DFT results

formula; symmetry; functional; energy of formation [eV/atom]
Ta-Fe-Co compound TaFeCo2; P4/mmm; DFT-r2SCAN; -0.16